* fluorinated α-Al2O3(0001), with 15.3 bridging F per nm², then modified (O replaced by 2 F: 0.7 per nm²), recoil ejection of AlF from the surface, outward-normal kick to the whole AlF group incl. shared ligands, 2 Al-O, 3 Al-F and 1 F-Al bonds to the surface, Al 3.50 Å below the highest atom, 1.37 nm² cell, 0 K, one trajectory, 13.75 eV recoil: r2SCAN molecular dynamics (remark: may be off, as the trajectory didn't conserve energy well) PE gain (t = 81.6 fs) 8.56 eV, PE gain (t = 102.02 fs) 8.53 eV, PE gain (t = 131.64 fs) 8.99 eV, PE gain (t = 165.58 fs) 8.95 eV, PE gain (t = 365.52 fs) 9.22 eV
* wurtzite AlN [P63mc], C on N's site next to Zr on Al's site, charge +1, spin 1/2, about C3v symmetry, nucleus: C with 3 Al at 1.97 Å and 1 Zr at 2.10 Å, part of the defect and with the most spin: DD-PBE0 on HSE06 geometries isotropic ¹³C hyperfine coupling constant 48.2 MHz, ¹³C anisotropic hyperfine parameter b (A∥ = a + 2b) 59.4 MHz, N↑ − N↓ in the atom's Voronoi cell 0.653 electrons
* antipolar orthorhombic (Pbca) ZrO2 with N on 3.12% of the anion sites and compensating vacancies on 1.56% of the O sites, clamped to the polar phase's (111) plane at -2% biaxial strain, in its own lowest orientation, Zr32O61N2 cell: r2SCAN+rVV10 volume/cation 33.13 Å3, (σ_xx + σ_yy)/2 with z along the plane normal, tensile positive -7.5 GPa
* hydroxylated anatase TiO2(001), with 4.7 terminal OH per nm², surface O atom (bonded to Ti, and to Ti of the adsorbate; accepting an H bond from O; 0.1 Å above the adsorbate-free surface's top heavy atom) beside the adsorbed product of the step O-H* + Ti(C5Me5)(OMe)3 → O-Ti(C5Me5)(OMe)2* + MeOH, coverage 0.78 per nm²: PBEsol ΔSCF on r2SCAN+rVV10 geometries (remark: its lab check passed, but had no case like this; the real surface's full reconstruction is left out; the product may have lower forms) O 1s binding energy (referenced to the vacuum level of the adsorbate-free surface, calibrated to one measured line) 535.73 eV, O 1s binding energy shift relative to the substrate peak 0.05 eV
* Ta2AlC [P63/mmc], Sn migration by the vacancy mechanism, on Al's site, paired with a vacancy of Al: RPBE on r2SCAN geometries (remark: not checked against measurements) solute–vacancy binding energy (positive = attractive) 0.28 eV
* Al₂O₃ film on the Ga-terminated GaAs(001) substrate, added Cl atom (bonded to 1 Ga at 2.22 Å; 0.5 Å into the amorphous Al2O3 from the interface) at a Ga dangling bond (backed by two As and one O) with added Cl (charge 0; 0.2 Å into the GaAs from the interface) in a stack: HSE06 (remark: one small model of the interface) ground-state IAO charge of Cl -0.23 e
* H/Ru(0001) (1 ML, fcc hollow), surface Ru atom (bonded to 4 H and 9 Ru; 0.1 Å above the adsorbate-free surface's top heavy atom) beside intact adsorbed CF, at a coverage of 0.99/nm²: r2SCAN ΔSCF on r2SCAN+rVV10 geometries (remark: its lab check passed, but had no case like this; at best metastable, as a reacted form is lower; a bond of the surface opens) Ru 3d5/2 core-level binding energy (CLBE, Fermi-level reference, aligned to one measured peak) 279.93 eV, Ru 3d5/2 binding energy shift relative to the substrate peak -0.07 eV, Ru 3d5/2 CLS in the initial-state approximation, relative to the substrate peak -0.16 eV, Ru 3d5/2 core-level shift from the substrate line (final-state part only) 0.09 eV
* a-GaZnO (Ga:Zn = 1:2), O atom (bonded to 2 Ga and 2 Zn; 2.85 Å from the defect) at an O vacancy holding two H (charge +2; as one H on metal and a hydroxyl; the missing O was bonded to 2 Ga and 1 Zn; nearest metals Ga at 1.9 Å, Ga at 1.9 Å, Ga at 2.9 Å, Zn at 3.0 Å and Zn at 3.3 Å): HSE06 on r2SCAN geometries (remark: such values missed their lab check; a learned potential made the glass) NQCC C_Q for ¹⁷O -1.72 MHz
* polar orthorhombic (Pca21) HfO₂ with Mg on 3.12% of the cation sites and Ta on 6.25% of the cation sites, stress-free, Hf₂₉Ta₂MgO₆₄ SQS supercell, one configuration: PBEsol (remark: not checked against measurements) computed band gap (counting any defect levels) 3.7 eV
* zinc-blende gallium arsenide, Ta_{Ga}, charge 0, spin 1, about Td symmetry, nucleus: Ga with 4 As at 2.45 Å, 8.03 Å from the atom with the most spin, mean of 12 alike: PBEsol on HSE06 geometries N↑ − N↓ in the atom's Voronoi cell 0.002 electrons
* MoCl4 adsorbed on Si-terminated tetragonal MoSi2(112) precovered with 7.3 H per nm², 1.24 nm² cell: rev-vdW-DF2 (remark: this method missed its lab check on clean surfaces) adsorbate binding energy (negative = attractive) -2.12 eV
* single Pb atom adsorbed on clean orthorhombic NiSi(010) (Pnma axes, b shortest): RPBE (remark: the same calculation in r2SCAN+rVV10 missed its lab check on metal adatoms; the thin slab distorts; the surface is metastable, as it has a lower form) ΔE_ads from the free atom (negative = exothermic) -3.307 eV
* antipolar Pbca Hf₀.₅Zr₀.₅O₂ co-doped with 3.12% La and 3.12% Gd on the cation sublattice and charge-compensated by 1.56% vacancies on the O sublattice, stress-free, Hf₁₅Zr₁₅LaGdO₆₃ SQS supercell, one configuration: r2SCAN+rVV10 (remark: not checked against measurements) relative energy with respect to the ferroelectric Pca2_1 phase -14.6 meV per formula unit
* amorphous GeSe, reaction Ge-Ge + HCl → Ge-Cl + H-Ge of one molecule with one Ge-Ge bond, at one 2.6 Å bond picked for a low transition state, with the attacked Ge bonded to 3 Se and 1 Ge, and the leaving Ge to 2 Se and 1 Ge at angles of 92° and 93° to the bond: r2SCAN+rVV10 (remark: barely checked against measurements; a learned potential made the glass; probably about 0.2 eV too low, to judge by coupled cluster on molecules; the highest of 2 saddles; the attacked bond doesn't fully break) transition state energy E_TS (referenced to the free gas and pristine glass) 0.70 eV, transition-state energy above the molecule's lowest state beside the bond 0.67 eV
* beta-gallium oxide [C2/m, monoclinic], V_{O}-S_{O}, 3-fold Ga-coordinated O site (mean distance 1.91 Å) and 3-fold Ga-coordinated O site (mean distance 1.87 Å), total magnetic moment 1 μB for q = +1 and 0 μB for q = 0, metastable configuration for q = +1: HISS (remark: one charge is never the lowest (negative U); the host also self-traps holes; from an extrapolated curve; such barriers missed their lab check, and real ones can be far lower) classical barrier to hole trapping by the defect in charge state 0, from configuration-coordinate curves 0.69 eV
* HfZrO4 [Pc], La on Zr's site next to Ta on Hf's site, polar orthorhombic phase, Hf and Zr in alternate (001) planes, charge -1, spin 1/2, about C1 symmetry, nucleus: O with 1 Ta at 2.07 Å, 2 Zr at 2.13 to 2.25 Å and 1 Hf at 2.29 Å, 2.07 Å from the atom with the most spin: r2SCAN on HSE06 geometries (remark: in a test radical the isotropic part was over 25% off the all-electron value) isotropic hyperfine interaction with the oxygen-17 nucleus -0.78 MHz, electron–nuclear dipolar coupling constant T for ¹⁷O (A∥ = A_iso + 2T) -2.85 MHz
* Al-doped Zn₂SnO₄ (P₄₁₂₂), 12.5% Al_Zn, 3.1×10²¹ cm⁻³, neutral dopants periodically arranged on sites with 6-fold oxygen coordination, undoped lattice constants from r2SCAN, SOC omitted: LAK on r2SCAN geometries (remark: not checked against measurements; the valence band edge is ill-defined) change in energy with doping of the lowest level arising from valence band edge splitting -1.603 eV, spectral weight of the lowest sublevel of the split valence band edge 8 %, shift of the second-lowest VBM sublevel (doped − undoped) -0.093 eV, spectral weight w of the second-lowest-lying state split from the VB edge 47 %, shift of the third-lowest valence-band-edge sublevel upon doping 0.077 eV, share of spectral weight in the third-lowest sublevel of the split VBM 26 %
* AlSb (aluminum antimonide) [F-43m, cubic], primary Sb recoil, single 13.1 eV recoil event, 4 Al nearest neighbours, 144-atom supercell at 0 K, initial velocity ~3° from [111] and 68° from the vector to one of those neighbours, aimed to miss the Al atom 4.6 Å ahead by 2.3 Å: r2SCAN molecular dynamics kinetic energy of the primary knock-on atom at 79.61 fs 3.08 eV, kinetic energy of the primary knock-on atom at 113.7 fs 1.32 eV, kinetic energy of the primary knock-on atom at 172.14 fs 0.36 eV, kinetic energy of the primary knock-on atom at 254.92 fs 0.22 eV, kinetic energy of the primary knock-on atom at 386.4 fs 0.31 eV, kinetic energy of the primary knock-on atom at 576.32 fs 0.21 eV
* Ir(111) slab with a p(2×2) array of O adatoms in threefold fcc positions (¼ monolayer), Cl atom (bonded to Ir of the surface; one of 3 alike) of reacted SnCl4 (split into ClSn (on Ir) and 3 × Cl (on Ir)), at a coverage of 0.98/nm²: r2SCAN ΔSCF on r2SCAN+rVV10 geometries (remark: not checked against measurements; other products may be lower) Cl 2p3/2 binding energy shift relative to Cl bonded to Sn in gas-phase SnCl₄ (work function of the adsorbate-free surface added) -3.28 eV, Cl 2p3/2 BE shift, initial-state part (adsorbate-free surface WF added, reference: Cl bonded to Sn in gas-phase SnCl₄) -0.38 eV, Cl 2p3/2 BE shift due to final-state effects, referenced to Cl bound to Sn in SnCl₄ vapor (WF of the adsorbate-free surface added to the BE) -2.90 eV
* a-InZnO (In:Zn = 1:5), Zn atom (neighbours O at 1.94, 1.95 and 1.99 Å; H at 1.63 Å; nearest metal Zn at 3.00 Å; 1.64 Å from the defect) at an O vacancy holding two H (charge 0; as two H on metals; the missing O was bonded to 4 Zn; nearest metals Zn at 1.9 Å, Zn at 1.9 Å, Zn at 2.3 Å, Zn at 2.4 Å and Zn at 3.1 Å): r2SCAN (remark: not checked against measurements; a learned potential made the glass; with the core hole its sign may differ) Zn 1s binding energy shift in the initial-state approximation, relative to the Zn mean in the pristine film 0.13 eV, initial-state contribution to the Zn 1s binding energy shift, referenced to the same atom with no defect present 0.38 eV
* InGaZnO₄ in a low-density amorphous state at 5.24 g/cm³, Zn atom (bonded to 3 O; to 4 O without the defect; 1.60 Å from the defect) at an O vacancy with one H 3.1 Å away (charge -1; as H on metal; the missing O was bonded to 1 In, 2 Ga and 1 Zn; the metals nearest to the vacant site are Zn at 1.6 Å, In at 2.0 Å, Ga at 2.3 Å, In at 3.2 Å and Ga at 3.4 Å): r2SCAN (remark: not checked against measurements; a learned potential made the glass; it may ionize in a larger cell; metals trap two of the electrons, and in HSE06 such forms are almost never as stable as charge +1; without the cell's charged background, about 0.2 eV higher per unit of positive charge; with the core hole its sign may differ) Zn 1s binding energy shift in the initial-state approximation, relative to the Zn mean in the pristine film 0.37 eV, initial-state contribution to the Zn 1s binding energy shift, referenced to the same atom with no defect present 0.76 eV
* wurtzite gallium nitride [P6₃mc, hexagonal], Si_{Ga}-Mn_{Ga}, charge 0, Cs symmetry, local vibrational mode: the 4th highest of 8, mainly a stretch of N-Si: r2SCAN (remark: may lie within the host's longitudinal optical band) mode kinetic energy fraction on N at 1.79 Å from the defect's Si 0.51, fraction of the mode's kinetic energy localized on the defect's Si atom 0.15
* a-SiC:H (42 at.% H, Si₄₀C₄₄H₆₀), reaction Si-C + HBr → Si-Br + H-C of one molecule with one Si-C bond, site: 1.92 Å Si–C bond (typical), attacked Si CN 4 (C), leaving C with 2 H and 2 Si neighbours at 103°, 109° and 120° to the bond, transition state: r2SCAN+rVV10 (remark: the glass is a bond-switching model; other bonds change too; the highest of 2 saddles; a higher saddle may lie on the way) net atomic charge on the attacked Si (Bader) 2.61 e, QTAIM charge of the leaving C atom -1.26 e, Bader charge of the molecule-derived Br -0.54 e, Bader charge q(H) of the transferred atom 0.25 e
* Fd-3m diamond containing 5.5×10²¹ cm⁻³ of substitutional Bi (3.12% of all C sites), non-SOC calculation, ordered array of neutral impurities, host at its undoped r2SCAN lattice constants: LAK on r2SCAN geometries (remark: not checked against measurements; its carriers are neither clearly free nor bound) change in energy with doping of the lowest level arising from valence band edge splitting -1.602 eV, spectral weight of the lowest sublevel of the split valence band edge 26 %, shift of the second-lowest VBM sublevel (doped − undoped) 0.635 eV, spectral weight w of the second-lowest-lying state split from the VB edge 63 %
* amorphous indium gallium zinc oxide with an atomic ratio of In:Ga:Zn = 1:4:1, O atom (bonded to 3 Ga at 1.82 to 1.93 Å), quenched sample no. 8, free of defects: r2SCAN with semicore states (remark: such values missed their lab check; a learned potential made the glass) NQCC C_Q for ¹⁷O 4.84 MHz
* amorphous Ga-Zn oxide (Ga:Zn = 5:1), O atom (bonded to 2 Ga and 1 Zn at 1.81 to 2.03 Å), defect-free, quenched sample 3: LAK on r2SCAN geometries (remark: such values missed their lab check; a learned potential made the glass) NQCC C_Q for ¹⁷O 4.18 MHz
* C-type yttrium oxide, N_{O}-Al_{Y}, q = +2, S = 1/2, 6-fold coordinated Y site with a mean O–Y distance of 2.28 Å, approximate C1 symmetry: r2SCAN on HSE06 geometries net spin magnetization summed over all Al sites 0.00 electrons, net spin magnetization summed over all N sites 0.75 electrons, net spin magnetization summed over all O sites 0.24 electrons, net spin magnetization summed over all Y sites 0.01 electrons
* substitutional Cl on Mo sites at the MoSi₂(110)/TaN(0001) interface (tetragonal MoSi₂, N-terminated WC-type TaN), one solute atom per 0.71 nm², with TaN strained 2.8% and 2.5% to fit a 4:9 surface-cell match at 0.1° rotation: PBEsol (remark: not checked against measurements; an idealized interface, with no sites tried inside the TaN) E_seg at the most stable segregation site, relative to a substitutional site in bulk MoSi₂ (negative if bound) -4.16 eV
* amorphous HfO2 with 6.7 OH per nm², F atom (bonded to Ti, and to Hf of the surface) of intact adsorbed TiF4, coverage 0.84 per nm²: HSE06 ΔSCF on r2SCAN+rVV10 geometries (remark: not checked against measurements; one small patch, and a learned potential made the glass; partly dissociated, with a bond stretched by over 18%; a bond of the surface opens) ΔBE(F 1s) vs. F bonded to Ti in TiF₄(g) -3.07 eV
* the reaction Al(CH3)3* + RuCl4* → Al(CH3)3Cl* + RuCl3* on Al/Ru-terminated RuAl(110): r2SCAN+rVV10//rev-vdW-DF2 (remark: this method puts whole depositions too far uphill; the slab's lower magnetic state isn't used) surface reaction energy ΔE, each adsorbate in its own cell 1.35 eV
* TiSi2 [Fddd], interstitial S, S takes a site of Si and pushes that atom out, under 1 bar of S2, if no compound forms: RPBE on rescaled r2SCAN geometries (remark: not checked against measurements; the lowest interstitial has a host atom off its site, which may take a high barrier to reach) log10 of the sulfur solubility (atoms per host atom) at 800 °C -14.0
* zinc-blende GaP [F-43m], Te on P's site next to a vacancy of P, charge +1, spin 1/2, about C1 symmetry, nucleus: Te with 4 Ga at 2.62 to 2.89 Å, part of the defect, 4.24 Å from the atom with the most spin: PBEsol on HSE06 geometries (remark: this charge is never the stable one) N↑ − N↓ in the atom's Voronoi cell 0.014 electrons